Computed values

According to r2SCAN, Ba25Sr24Zn26 (space group P2/m) (spin polarization neglected) has a D_calc of 3.73 g/cm³, an atomisation energy per atom of 1.88 eV atom⁻¹ and a DOS at the Fermi level of 1.043 per eV per atom. According to r2SCAN+U, CaYV2O6 (space group P21) has an enthalpy of formation of -3.13 eV atom⁻¹. According to HSEsol, PbHgIn2Se4 (space group I422) has a volume of 26.4 Å³ per atom. At the r2SCAN level, ErMo2Si2C (space group P4/mmm) (remark: 4f moments left out) shows a magnetization M of 0.00 μB/atom. According to r2SCAN, NaLaSnS4 (space group P4122) has a magnetization M of 0.00 μB/atom. According to r2SCAN, YSe2 (space group P21/c) has a magnetization M of 0.00 μB/atom. At the r2SCAN level, λ-WFe2 (spin polarization neglected) shows a D_calc of 13.90 g/cm³, an atomisation energy per atom of 5.38 eV atom⁻¹ and a DOS at the Fermi level of 1.65 per eV per atom. At the r2SCAN level, Cs2KTaS4 (space group P212121) shows a D_calc of 3.71 g/cm³, a decomposition energy (negative if stable) of 6 meV/atom and an atomisation energy per atom of 4.27 eV atom⁻¹. According to HSE06, Nb4Te4I3Cl9 (space group P1) has a calculated band-gap energy of 1.67 eV. At the r2SCAN level, AgMo6Se8 Chevrel phase shows a magnetization M of 0.00 μB/atom. According to r2SCANh, SrTiO3 (space group R-3) has a magnetization M of 0.00 μB/atom. According to r2SCAN+rVV10, LiMnS2 (space group I41/amd) has a volume of 15.9 Å³ per atom. At the r2SCAN level, Sr2ZnWO6 (strontium zinc tungstate) (space group P21/c) shows a D_calc of 6.92 g/cm³, a decomposition energy (negative if stable) of -12 meV/atom and an atomisation energy per atom of 5.72 eV atom⁻¹. According to r2SCAN, Ta2Fe (space group I4/mcm) (no spin) has a bulk modulus K of 233 GPa. According to PBEsol, Na2CuBe3P3 (space group R3m) has an enthalpy of formation of -0.34 eV atom⁻¹. At the r2SCAN level, Ba2EuNbO6 (space group I4/m) shows an enthalpy of formation of -3.19 eV atom⁻¹. At the r2SCAN+U level, RbKMo2F6 (space group I422) shows a D_calc of 3.82 g/cm³. At the PBEsol+DMFT at 600 K with a fixed double counting level, ScNi5 (space group F-43m) (double counting: fixed, kelvin: 600) shows a share of the density of states projected onto magnetic ions at the poorer gap edge in dynamical mean-field theory (0 if there is no gap or a wide band sets it) of 0.0 %. At the r2SCAN+rVV10 level, MnCu4P2 (space group P42/mnm) shows a magnetization M of 0.00 μB/atom. At the r2SCAN+U level, MnCl2 (manganese dichloride) (space group P42/nmc) shows a maximum atomic magnetic moment μ_max of 4.34 μ_B, a magnetization of 0.00 T and an E(lowest non-FM order) − E(FM) of -42.4 meV per magnetic atom. At the r2SCAN level, Na3Ag2Au7 (space group R-3m) shows a D_calc of 11.32 g/cm³, a decomposition energy (negative if stable) of 31 meV/atom, an atomisation energy per atom of 3.02 eV atom⁻¹ and a DOS at the Fermi level of 0.22 per eV per atom. At the PBE level, Mn3RhN (space group P-4m2) shows a magnetization M of 0.00 μB/atom. At the r2SCAN level, Rb2OsNbO6 (space group Fm-3m) shows a volume of 12.7 Å³ per atom. According to r2SCAN, LaCu2Ag3 (space group P6/mmm) has a D_calc of 8.59 g/cm³, an atomisation energy per atom of 3.49 eV atom⁻¹ and a DOS at the Fermi level of 0.63 per eV per atom.